HSE run on clausthalite (lead monoselenide), Be at the Pb position finished: r_min(Be–Se), charge state q = 0 = 2.16 angstrom, magnitude of the Be displacement from its lattice site for defect charge 0 = 1.29 angstrom